DFT results

BaAg<sub>2</sub>SiSe<sub>2</sub>S<sub>2</sub> [Fmm2] by MS1 (remark: doubtful: the cell and its end members may not have kept one structure) => BaAg<sub>2</sub>SiSe<sub>4</sub>–BaAg<sub>2</sub>SiS<sub>4</sub> mixing energy (I-42m endmembers as reference) 5.015 meV per atom